## MoCr3Al2C2 (P3m1)
HSEsol results
mean atomic volume: 11.1 Å³ per atom